Simulation summary

Within DFT (r2SCAN), Ba1 Ge2 Y1 Zn2 in P-3m1, trigonal is found to have a ρ_calc of 5.88 g/cc, an E_compound − E_competing phases of 27 meV/atom, a cohesive energy (E_coh) of 3.47 eV per atom and a Fermi-level density of states of 0.61 per eV per atom.

The (111) surface of Nb6RhPd in Pm-3 was studied in DFT (r2SCAN), where its surface formation energy equals 2.55 J/m2.

Within Boltzmann equation in the hybrid HSE06, ordered CdTe0.8S0.2 in I-4, tetragonal (temperature: 300) is found to have a HSE06 lattice thermal conductivity κ_lat at 300 K, averaged over x, y and z of 4.8 W/m·K, a lowest principal lattice thermal conductivity (LTC) at 300 K from an HSE06 phonon BTE calculation of 4.45 W/m·K, an anisotropy factor κ_lat(max)/κ_lat(min) at T = 300 K from the BTE with the HSE06 hybrid functional of 1.14, a mode-averaged relative phonon linewidth ⟨Γ/ω⟩ (HSE06 + BTE, 300 K) of 1.94 % and an off-diagonal share of the lattice thermal conductivity at 300 K in an HSE06 BTE calculation of 2.00 %.

Sc3HfN4 in Cmmm was studied in G0W0 from r2SCAN (remark: a lower bound), where its inelastic lifetime τ of 2 eV holes in the G0W0 approximation equals 32.9 fs and its G0W0 hole inelastic mean free path at 2 eV equals 14.7 nm.

ZnAlAsS in R3m was studied in TASK, where its TASK-calculated energy separation between the lowest direct gap and the fundamental gap equals 0.00 eV.

Within hybrid DFT (HSE06), In1 O3 Y1 in I212121, orthorhombic is found to have a computed smallest direct gap of 3.73 eV, a ρ_calc of 5.99 g/cc and an E_compound − E_competing phases of 35 meV/atom.

Gd2 Hg1 S4 in Fd-3m, cubic was studied in Boltzmann equation in r2SCAN (remark: without scattering by spins), where its ratio of maximum to minimum directional lattice thermal conductivity at 300 K from the Boltzmann transport equation with the r2SCAN functional equals 1.00, its κ_lat along the lowest-conductivity axis (T = 300 K, BTE, r²SCAN) equals 1.34 W/m·K and its r²SCAN-calculated mean κ_ph at 300 K equals 1.34 W/m·K.

Ba1 Nb2 O7 Rb2 in C2/m, monoclinic was studied in DFT (r2SCAN), where its ρ_calc equals 5.41 g/cc, its E_compound − E_competing phases equals -31 meV/atom and its cohesive energy (E_coh) equals 5.86 eV per atom.

Ca1 O4 Y1 in Cm, monoclinic was studied in DFT (r2SCAN), where its maximum atomic magnetic moment μ_max equals 0.31 Bohr magnetons, its net magnetization equals 0.00 T and its energy gain of the FM state over the most stable alternative spin configuration equals -2 meV per magnetic atom.

ordered In0.25Ga0.75Se in P63mc, hexagonal was studied in strained cells' levels (r2SCAN, without spin-orbit coupling), where its CBM deformation potential E_def equals 5.2 eV.

Within DFT (r2SCAN), Li8Mg in R-3 is found to have a ΔE_f of -0.01 eV per atom.

Within DFT (r2SCAN), ordered Sr1.5Ca1.5Ru2O7 in P1, triclinic is found to have an elastic shear modulus of 65 GPa and a Young modulus of 173 GPa.

Within hybrid DFT (HSE06), C1 N2 Zn1 in I-42d, tetragonal is found to have a net magnetic moment μ of 0.00 μB/atom.

Within hybrid DFT (HSE06), π-ErBO3 (remark: 4f levels left out) is found to have a computed band gap of 7.48 eV.

Within r2SCAN+U, Al2 O5 V1 in C2/c, monoclinic (temperature: 300) (remark: without scattering by spins) is found to have a maximum directional κ_L at 300 K from the r2SCAN+U phonon Boltzmann transport equation of 15.84 W/m·K, a κ_l,avg (300 K, isotopically pure, BTE, r²SCAN+U) of 14.91 W/m·K, an a-axis lattice thermal conductivity κ_lat at 300 K (r2SCAN+U, phonon BTE) of 14.51 W/m·K, a b-axis κ_L at 300 K from the phonon BTE with r2SCAN+U of 14.43 W/m·K and a κ_L along c at 300 K (r2SCAN+U, phonon BTE) of 15.44 W/m·K.

A (001) slab of Ge2 Hf1 in Cmcm, orthorhombic was studied in DFT (r2SCAN), where its surface formation energy equals 1.15 J/m2.

Within DFT (r2SCAN), As1 Br2 Na5 S4 in Amm2, orthorhombic is found to have a computed Kane energy parameter of the lowest vertical band-to-band transition of 0.00 eV.

Within DFT (r2SCAN), Ba1 O3 Zn2 in Pna21, orthorhombic is found to have an optical permittivity ε_opt of 4.00, a lowest zone-centre optical mode frequency of 35 cm^-1 and a highest zone-centre vibrational frequency including the LO shift of 593 cm^-1.

A (331) slab of Mo3 Nb1 in Fm-3m, cubic was studied in r2SCAN+rVV10, where its surface formation energy equals 3.49 J/m2.

Cu3 Ir1 in Pnma, orthorhombic was studied in DFT (r2SCAN), where its ΔE_f equals 0.03 eV per atom.

Ti10HgPbSb4 in I422 was studied in r2SCAN, for the best-conducting or the mean polarisation (remark: above a zero of ε1 at 1.07 eV that is too damped to count), where its first plasmon energy E_p (best-conducting or mean polarisation) equals 17.35 eV.

Within linear response in r2SCAN, BaHg in Pm-3m is found to have an e-ph coupling parameter λ from the r²SCAN meta-GGA of 0.48.

Within r2SCAN+rVV10, Li3 Sn4 Zn2 in P63/mmc, hexagonal is found to have an elastic shear modulus of 31 GPa and a Young modulus of 76 GPa.

Within DFT (r2SCAN), Al1 Ga1 Te3 in Cc, monoclinic is found to have a κ_L along a at 300 K (BTE, r2SCAN) of 4.29 W/m·K, a κ_lat,b (300 K, BTE, r2SCAN) of 3.28 W/m·K, a lattice thermal conductivity along [001] at 300 K obtained by solving the BTE with r2SCAN force constants of 4.95 W/m·K, a cutoff MFP giving half of the total lattice thermal conductivity at 300 K by the BTE with the r2SCAN meta-GGA of 100.2 nm, a direction-averaged phonon thermal conductivity of the isotopically pure crystal at 300 K from the Boltzmann transport equation with r2SCAN of 4.22 W/m·K and a r2SCAN BTE 4ph share of heat-carrying phonon scattering at T = 300 K of 9.8 %.